When an ordered monolayer of the phosphonic acid C6H7O3P (R-PO(OH)2 → RPO3H* + H*, R = phenyl, H* on a surface anion) on uncoated rutile-phase SnO2(110) (areal density 3.11 nm⁻², 2-molecule supercell) is calculated with optB88-vdW on rev-vdW-DF2 geometries (remark: not checked against measurements; sensitive to the slab's thickness; a proton has passed between the heads, so the equation gives their average form), the ΔE_rxn per molecule (vs uncoated surface + gas, negative if favourable) is -3.75 eV.
We ran optB88-vdW on rev-vdW-DF2 geometries on an ordered monolayer of the sulfonic acid C6H6O3S (R-SO3H → RSO3* + H*, R = phenyl, H* on a surface anion) on unfunctionalized AlN(10-10) (areal density 2.59 nm⁻², 2-molecule supercell) (remark: not checked against measurements) and found that its ΔE_rxn per molecule (vs uncoated surface + gas, negative if favourable) is -5.39 eV.